Simulation summary

K3AuO (Pm-3m), holes; r²SCAN + spin-orbit coupling (remark: The undoped crystal's own electrons and holes change the coefficient by 10 μV/K or more up to 10¹⁹ per cm³ at 600 K and up to 10²⁰ at 900 K, and the second set's often at heavier doping and lower temperature too. Those values, of which some even have their sign reversed, hang on the gap, and on giving electrons and holes the same relaxation time. r2SCAN usually makes a gap too narrow. HSE06 gives these bands a gap of 1.39 eV); thermoelectric power (TEP) at 600 K with doping of 1e+18 per cubic centimetre: -84 μV K⁻¹; thermoelectric power (TEP) at 600 K with doping of 1e+19 per cubic centimetre: 611 μV K⁻¹; thermoelectric power (TEP) at 600 K with doping of 1e+20 per cubic centimetre: 460 μV K⁻¹; thermoelectric power (TEP) at 600 K with doping of 1e+21 per cubic centimetre: 262 μV K⁻¹
cubic CsPbCl3 (Pm-3m, no. 221), conduction electrons; r²SCAN + spin-orbit coupling; thermoelectric power (TEP) at 600 K with doping of 1e+18 per cubic centimetre: -379 μV K⁻¹; thermoelectric power (TEP) at 600 K with doping of 1e+19 per cubic centimetre: -194 μV K⁻¹; thermoelectric power (TEP) at 600 K with doping of 1e+20 per cubic centimetre: -71 μV K⁻¹
TiRhAs (F-43m), holes; r²SCAN + spin-orbit coupling (remark: The undoped crystal's own electrons and holes change the coefficient by 10 μV/K or more up to 10¹⁸ per cm³ at 900 K, and the second set's often at heavier doping and lower temperature too. Those values hang on the gap, and on giving electrons and holes the same relaxation time. r2SCAN usually makes a gap too narrow. HSE06 gives these bands a gap of 1.59 eV); thermoelectric power (TEP) at 600 K with doping of 1e+18 per cubic centimetre: 680 μV K⁻¹; thermoelectric power (TEP) at 600 K with doping of 1e+19 per cubic centimetre: 482 μV K⁻¹; thermoelectric power (TEP) at 600 K with doping of 1e+20 per cubic centimetre: 291 μV K⁻¹; thermoelectric power (TEP) at 600 K with doping of 1e+21 per cubic centimetre: 134 μV K⁻¹
Sr4HfO6 (R-3c), electrons; r²SCAN + spin-orbit coupling; thermoelectric power (TEP) at 600 K with doping of 1e+18 per cubic centimetre: -752 μV K⁻¹; thermoelectric power (TEP) at 600 K with doping of 1e+19 per cubic centimetre: -554 μV K⁻¹; thermoelectric power (TEP) at 600 K with doping of 1e+20 per cubic centimetre: -355 μV K⁻¹; thermoelectric power (TEP) at 600 K with doping of 1e+21 per cubic centimetre: -154 μV K⁻¹